Calculated properties

CrMoV2 (space group Imm2, no. 44)
functional: r²SCAN with spin–orbit coupling
orbital moments (spins along a, Cr): -0.007 μB
orbital moments (spins along c, Cr): -0.006 μB

IrLa6Sb2 (space group P-62m, no. 189)
functional: r²SCAN+rVV10
quadrupole coupling size (Sb): 19.0 MHz
highest NQR line (Sb): 5.40 MHz

CoNiCuAl (space group F-43m)
functional: r²SCAN with spin–orbit coupling
magnetic anisotropy constant: 0.057 MJ/m³
magnetic anisotropy energy: 0.016 meV per magnetic atom

Co3FeY2 (space group P63/mmc, no. 194)
functional: r²SCAN with spin–orbit coupling
orbital moments (spins along c, Y): -0.014 μB
orbital moments (spins along c, Fe): 0.048 μB
orbital moments (spins along a, Y): -0.013 μB
orbital moments (spins along a, Fe): 0.060 μB

LaV2O9I (space group Pbcm, no. 57), Mo on the vanadium site (Mo_V), 4d (0.18, 0.77, 0.25), μi fixed by equilibrium with the decomposition products
functional: r²SCAN with HSE06 band edges
remark: further charges may be stable
formation energy with Fermi level at valence band top (charge +1): -1.66 eV
formation energy with Fermi level at valence band top (charge 0): 1.50 eV

GaCaBaF7 (space group P2/c, no. 13), electrons
functional: HSE06 with spin–orbit coupling
Seebeck coefficient at 900 K (doping 1e+18 per cm³): -559 μV/K
Seebeck coefficient at 900 K (doping 1e+19 per cm³): -362 μV/K
Seebeck coefficient at 900 K (doping 1e+20 per cm³): -175 μV/K

Yb3Ge5/Ge (001) contact
functional: r²SCAN with HSE06 band edges
electron barrier: 0.29 eV

Sn6V6Ti (space group P6/mmm, no. 191)
functional: r²SCAN
states at the Fermi level per eV per atom of its element (Ti 3d): 0.66
states at the Fermi level per eV per atom of its element (V 3d): 0.60
states at the Fermi level per eV per atom of its element (Sn 5s): 0.010
states at the Fermi level per eV per atom of its element (Sn 5p): 0.086

SnCoFe2C (space group Cmmm, no. 65)
functional: r²SCAN with spin–orbit coupling
magnetic anisotropy constant: 0.77 MJ/m³
magnetic anisotropy energy: 0.14 meV per magnetic atom

LiSm2IrO6 (space group P21/c), 193Ir Mössbauer spectrum
functional: r²SCAN
quadrupole splitting (Ir): 3.82 mm/s
field gradient Vzz (Ir): 24.5 ×10²¹ V/m²
field gradient's asymmetry (Ir): 0.24

rhombohedral BaSnF6 (10-10)/CdSb-type ZnAs (100) heterointerface
functional: r²SCAN+rVV10 with HSE06 band edges
valence offset (film less substrate): -6.57 eV
conduction offset (film less substrate): 0.27 eV

LaIrSi (space group P21/c), 193Ir Mössbauer spectrum
functional: r²SCAN
quadrupole splitting (Ir): 7.65 mm/s
field gradient Vzz (Ir): 48.8 ×10²¹ V/m²
field gradient's asymmetry (Ir): 0.31

Sr3GeO5 (space group P4/ncc, no. 130), native Ge interstitial (Ge_i)
functional: r²SCAN with HSE06 band edges
remark: further charges may be stable
transition level below conduction band (-1/-2): 0.54 eV

GeAsSe (space group C2/m, no. 12), holes
functional: HSE06 with spin–orbit coupling
Seebeck coefficient at 600 K (doping 1e+18 per cm³): 600 μV/K
Seebeck coefficient at 600 K (doping 1e+19 per cm³): 403 μV/K
Seebeck coefficient at 600 K (doping 1e+20 per cm³): 214 μV/K
Seebeck coefficient at 600 K (doping 1e+21 per cm³): 71 μV/K

Rh4Mn (space group I4/m, no. 87)
functional: r²SCAN with spin–orbit coupling
orbital moments (spins along c, Mn): 0.029 μB
orbital moments (spins along a, Mn): 0.026 μB

CrGeOS (space group P1)
functional: HSE06
calculated least direct gap: 1.74 eV